Relaxed structures from a DFT study of the reaction MoCp2Cl2* → Mo(cyclo[CCHCHCHCH])CpCl2* + H* on Mo(110) precovered with 9.1 NH per nm²

They can include metastable forms and reference structures, such as a clean host or a free molecule. Learned potentials proposed many of the starting structures, and made any amorphous part.

A slab (H16Mo100N16), relaxed in rev-vdW-DF2 with the first 50 atoms held:
132
Lattice="13.6343 0 0 -4.5448 12.8545 0 0 0 27.5" pbc="T T F"
Mo 0 0 6
Mo 2.727 0 6
Mo 5.454 0 6
Mo 8.181 0 6
Mo 10.907 0 6
Mo -0.909 2.571 6
Mo 1.818 2.571 6
Mo 4.545 2.571 6
Mo 7.272 2.571 6
Mo 9.998 2.571 6
Mo -1.818 5.142 6
Mo 0.909 5.142 6
Mo 3.636 5.142 6
Mo 6.363 5.142 6
Mo 9.089 5.142 6
Mo -2.727 7.713 6
Mo 0 7.713 6
Mo 2.727 7.713 6
Mo 5.454 7.713 6
Mo 8.181 7.713 6
Mo -3.636 10.284 6
Mo -0.909 10.284 6
Mo 1.818 10.284 6
Mo 4.545 10.284 6
Mo 7.272 10.284 6
Mo 0.909 1.286 8.226
Mo 3.636 1.286 8.226
Mo 6.363 1.286 8.226
Mo 9.089 1.286 8.226
Mo 11.816 1.286 8.226
Mo 0 3.856 8.226
Mo 2.727 3.856 8.226
Mo 5.454 3.856 8.226
Mo 8.181 3.856 8.226
Mo 10.907 3.856 8.226
Mo -0.909 6.427 8.226
Mo 1.818 6.427 8.226
Mo 4.545 6.427 8.226
Mo 7.272 6.427 8.226
Mo 9.999 6.427 8.226
Mo -1.818 8.998 8.226
Mo 0.909 8.998 8.226
Mo 3.636 8.998 8.226
Mo 6.363 8.998 8.226
Mo 9.089 8.998 8.226
Mo -2.727 11.569 8.226
Mo 0 11.569 8.226
Mo 2.727 11.569 8.226
Mo 5.454 11.569 8.226
Mo 8.181 11.569 8.226
Mo 8.162 0 10.446
Mo 4.635 2.563 10.429
Mo 7.362 2.567 10.439
Mo 3.658 5.139 10.442
Mo 6.385 5.127 10.444
Mo 5.398 7.693 10.39
Mo 8.132 7.696 10.445
Mo 4.449 10.267 10.449
Mo 7.18 10.255 10.423
Mo 9.915 10.273 10.442
Mo -0.012 0.045 10.498
Mo 2.733 0.019 10.461
Mo 5.46 0.018 10.476
Mo -0.849 2.6 10.47
Mo 1.891 2.586 10.489
Mo 10.06 2.574 10.453
Mo 9.105 5.142 10.486
Mo -1.796 5.173 10.451
Mo 0.936 5.178 10.464
Mo -0.019 7.728 10.467
Mo 2.683 7.739 10.454
Mo 10.887 7.713 10.455
Mo -0.976 10.28 10.453
Mo 1.735 10.294 10.459
Mo 6.318 12.841 10.452
Mo 2.947 3.795 12.618
Mo 5.553 3.868 12.565
Mo 4.575 6.426 12.552
Mo 7.174 6.519 12.611
Mo 3.625 8.947 12.603
Mo 6.222 9.039 12.649
Mo 5.03 11.658 12.648
Mo 3.97 1.294 12.715
Mo 6.7 1.338 12.676
Mo 9.466 1.46 12.716
Mo 8.253 3.963 12.737
Mo 11.035 3.969 12.68
Mo 1.86 6.338 12.683
Mo 9.903 6.578 12.719
Mo 8.909 9.097 12.711
Mo -3.116 11.509 12.666
Mo -0.395 11.479 12.707
Mo 2.349 11.488 12.714
Mo 7.702 11.555 12.657
Mo 1.294 1.295 12.781
Mo 12.3 1.38 12.769
Mo 0.121 3.882 12.766
Mo -0.947 6.475 12.771
Mo 0.817 8.935 12.776
Mo -1.972 9.019 12.771
N 8.164 0.07 13.707
N 10.902 0.068 13.734
N 9.091 12.679 13.698
N 0.906 12.843 13.737
N -1.815 12.785 13.783
N 1.699 4.689 13.938
N 9.655 3.087 13.998
N -1.248 4.8 13.996
N 8.476 5.666 13.955
N 0.585 7.26 13.986
N -2.324 7.357 14.02
N 2.33 9.822 13.956
N -3.344 9.943 13.997
N -0.532 9.889 14.022
N 7.486 9.952 13.988
N 0.034 2.342 14.088
H 8.185 0.073 14.739
H 9.073 12.752 14.725
H 10.867 0.012 14.764
H -1.778 12.74 14.811
H 0.937 12.846 14.768
H 9.735 3.127 15.021
H 1.666 4.715 14.963
H -1.297 4.841 15.022
H 8.505 5.622 14.979
H 0.553 7.223 15.012
H -2.335 7.396 15.046
H 2.329 9.78 14.982
H -0.594 9.879 15.048
H -3.415 9.954 15.021
H 7.481 9.979 15.014
H 0.004 2.423 15.113
